Calculated properties

With PET-OMAD-S (machine-learned potential), we obtain for NbTa2W3 (Cmm2, #35) a GH of 66.91 GPa, a Hill Young's modulus EH of 182.3 GPa, a νH of 0.362, a longitudinal wave velocity of the polycrystalline aggregate of 4.297 km/s, a polycrystalline transverse sound velocity of 1.998 km/s and a θD from elastic constants of 262.5 K.
Calculations on AlCoRhNi (Pmmm, #47) with MS-PBEl yield an electronic DOS in a window of about ±0.2 eV centered on the Fermi energy of 0.672 states/eV per atom, an average band velocity magnitude at EF of 3.592 10⁵ m/s, a spin polarization ratio near the Fermi energy of -40.12 % and a highest spin moment of any atom of 1.880 μB.
With MS-B86bl, we obtain for Mo2CGe (R3m) (remark: doubtful: it includes the strain energy of another functional's geometry) an E_f of -0.04 eV per atom.
With PBEsol, we obtain for AgAlS2 (P3m1, #156) ((11-20) plane strained biaxially by +1.5%, remaining dimensions unchanged) a lowest optical-branch frequency at the BZ center (negative for an imaginary mode) of 33.27 1/cm, an ε∞ (isotropic average) of 8.013 and a mean long-wavelength refractive index of 2.831. As measured, unstrained AgAlS2 (chalcopyrite, I-42d) has a refractive index of 2.3.
With MACE-MPA-0+D3(BJ) (machine-learned potential), we obtain for YGaCO (P63mc) a lowest optical-branch frequency at the BZ center (negative for an imaginary mode) of 68.04 1/cm.
Calculations on delafossite ScCuO2 (R-3m, #166) with PET-OMat-S (machine-learned potential) yield an average κL at 300 K of 21.17 W/(m·K), a basal-plane (⊥ c) lattice thermal conductivity at T = 300 K of 15.27 W/(m·K), a c-axis lattice thermal conductivity at 300 K of 32.98 W/(m·K) and an orientation-averaged phonon thermal conductivity at 300 K for isotopically pure material of 21.76 W/(m·K).
With r²SCAN, we obtain for Th2NAsO (P3m1, #156) ((0001) in-plane biaxial strain of +1%) a lattice parameter a of 4.099 Å, a lattice constant c of 6.939 Å, a crystal density of 9.358 g/cm^3, an average nearest-neighbor distance of 2.494 Å, a shortest As–neighbor distance in the first coordination shell of 3.042 Å and a longest As–neighbour distance in the first coordination sphere of 3.596 Å.
With PBEsol, we obtain for Cu2CdGeSe2S2 (P1, #1) an E_f of -0.37 eV per atom.
Calculations on Nb3Rh (Pm-3n, #223) ((111) in-plane biaxial strain of +2%) with HSE06 (remark: without LO-TO splitting) yield a highest Γ-point phonon frequency of 317 1/cm.
With rVV10, we obtain for Ti2HgCl4 (C2/m) (remark: doubtful: the gap is so narrow that the bands may be inverted) an effective mass of electrons of 1.59 m_e.
With r²SCAN, we obtain for Cs2AgAuTiS4 (C222, #21) (P = 2 GPa) (remark: without LO-TO splitting) a highest Γ-point phonon frequency of 409 1/cm.
Calculations on TiWS3Se (P3m1, #156) with r2SCAN+D3(BJ) yield an electronic DOS in a window of about ±0.2 eV centered on the Fermi energy of 0.354 states/eV per atom.